First-principles data

Calculations on Zr on La's site in hexagonal La2O3 in P-3m1 (charge 0, spin 1/2, about Cs symmetry, nucleus: Zr with 5 O at 2.06 to 2.17 Å, part of the defect and with the most spin) with hybrid DFT (HSE06) (remark: not checked against measurements; this charge is never the stable one) yield a quadrupolar coupling constant of ⁹¹Zr of -67.1 MHz and an EFG asymmetry parameter η of 0.54.
With RPBE//r2SCAN+rVV10, we obtain for the etch step (*N)SiF3 + CH3F(g) → *N(CH3) + SiF4(g) (CH3F breaking the last Si-N back bond; once the site has reacted with 2 HF) on a-Si3N4 (4.3 F nm⁻², 4.3 NH nm⁻²) (four-coordinate Si site, Si-F = 1.57/1.58/1.58 Å and Si-N = 1.67 Å in the initial state, 1.67 Å bond dissociates, 1.16 nm² periodic cell) (remark: not checked against measurements; one patch of a glass that a learned potential made; one site of one small amorphous model; the surface is metastable, as it has a lower form) an E_ads of the reactant (negative if bound) of 0.01 eV.
With r2SCAN+rVV10, we obtain for the (11-20) face of 4H-SiC, initially bare, after uptake of 29.8 H per square nanometre (1.07 nm² surface cell) (remark: a rebuilt layer, which a real surface needn't reach) an average Bader atomic charge before the modification, for lifted surface C bonded to 2 of the added H of -2.74 e, a mean Bader charge after the modification, lifted surface C bonded to 2 H of the added atoms of -1.48 e, an average length on the unmodified surface of the back bonds to Si that stay intact, for surface C later lifted and bonded to 2 added H of 1.772 Å and a mean d(C–Si) of intact back bonds after modification (lifted surface C bearing 2 added H) of 1.870 Å.
With DFT (r2SCAN), we obtain for the Mg-decorated Σ5(001) twist GB in fcc-Ir (solute coverage 1.35 atoms/nm²) (remark: this method missed its lab check) a most negative segregation energy among the sites, from the most stable site in bulk Ir (negative = attractive) of -0.50 eV.